{"formula": "Ba2MgP2", "sg": "#36", "xc": "r2SCAN+rVV10", "electron mass (along a) [m_e]": 0.26, "electron mass (along c) [m_e]": 0.75, "electron mass (along b) [m_e]": 0.92}
{"formula": "Sr2CeCrO6", "sg": "#14", "xc": "r2SCAN+U", "electron mass (normal to the ab plane) [m_e]": 6.6, "electron mass (along b) [m_e]": 18}
{"formula": "La2CuScTe5", "sg": "#36", "xc": "r2SCAN+rVV10", "electron mass (along a) [m_e]": 0.40, "electron mass (along c) [m_e]": 0.64, "electron mass (along b) [m_e]": 0.90}
{"formula": "Ag2BAsS4", "sg": "#31", "xc": "r²SCAN", "electron mass (along c) [m_e]": 0.35, "electron mass (along a) [m_e]": 0.64, "electron mass (along b) [m_e]": 11}